{"formula": "rhombohedral Cs2RbInF6", "sg": "R-3", "xc": "SevenNet-0 (machine-learned potential)", "remark": "without LO-TO splitting", "highest phonon wavenumber at q = 0 (without LO–TO splitting) [cm⁻¹]": 456}
{"formula": "tetragonal Bi2O2Se", "sg": "I4/mmm", "case": "under biaxial strain of -3% in the (110) plane", "xc": "DFT-r2SCAN", "remark": "without LO-TO splitting", "highest phonon wavenumber at q = 0 (without LO–TO splitting) [cm⁻¹]": 483}
{"formula": "Ga4Sb3P", "sg": "P-43m", "case": "-3% uniaxial strain along [111]", "xc": "DFT-r2SCAN", "remark": "without LO-TO splitting", "highest phonon wavenumber at q = 0 (without LO–TO splitting) [cm⁻¹]": 329}
{"formula": "trigonal ZnHgS2", "sg": "P3m1", "xc": "DFT-PBEsol", "remark": "without LO-TO splitting", "highest phonon wavenumber at q = 0 (without LO–TO splitting) [cm⁻¹]": 334}
{"formula": "tetragonal WPt2Cu", "sg": "P4/mmm", "xc": "EAM (force field)", "remark": "without LO-TO splitting", "highest phonon wavenumber at q = 0 (without LO–TO splitting) [cm⁻¹]": 200}
{"formula": "orthorhombic LuAlO3", "sg": "Imma", "xc": "PET-OMAD-S (machine-learned potential)", "remark": "without LO-TO splitting", "highest phonon wavenumber at q = 0 (without LO–TO splitting) [cm⁻¹]": 728}
{"formula": "TiMo2Se6", "sg": "P3m1", "case": "-1.5% biaxial strain in the (0001) plane, other dimensions held", "xc": "r2SCAN+D3(BJ)", "remark": "without LO-TO splitting", "highest phonon wavenumber at q = 0 (without LO–TO splitting) [cm⁻¹]": 357}
{"formula": "rhombohedral Mg2CdSn2Te5", "sg": "R3m", "xc": "PET-MAD-S 1.6 (machine-learned potential)", "remark": "without LO-TO splitting", "highest phonon wavenumber at q = 0 (without LO–TO splitting) [cm⁻¹]": 255}